compound  space group  system  measured  method  remark  ionisation energy [eV]
orthorhombic MgSiP2 (magnesium silicon diphosphide)  Pna21  (010) surface plane, 8.1-Å-thick slab  -  PBEsol  -  5.6
orthorhombic BaAg2SnSe4  I222  (010) surface plane, 3.9-Å-thick slab  -  HSE06@PBE  -  6.4
wurtzite cadmium(II) telluride  P63mc  (10-10) surface plane, 12.1-Å-thick slab  CdTe (F-43m): ionisation energy = 5.7 eV  PBE0@PBE  -  6.1
Ca2PbF6  P-3m1  (10-10) surface, 13.9 Å film  -  RPBE  -  6.3
tetragonal Cd3SeTe2  I-4m2  (100) surface plane, 6.8-Å-thick slab  -  AM05  -  5.2
hexagonal trirubidium antimonide  -  (0001) surface plane, 5.6-Å-thick slab  Rb3Sb (P63/mmc): ionisation energy = 2.2 eV (film, effective photoemission threshold of photocathode)  revPBE+D3(BJ)  -  1.9
Zn4SSe2Te  P3m1  (11-20) surface, 10.0 Å film  -  HSE06@PBE  -  5.9
orthorhombic GeZrO4  Cmmm  (010) surface plane, 10.0-Å-thick slab  -  PBE  -  7.0
WMoSe4  Pmmn  sheet, 2 layers  -  optB88-vdW  -  5.2
NaSnP  P63mc  (11-20) surface, 5.9 Å film  -  PBE0@PBE  -  4.8
GeSnO4  P21/c  (001) surface, 5.1 Å film  -  PBE  -  7.4
Sb2STe2  R3m  sheet, 1 layer  -  PBE+D3  doubtful  4.8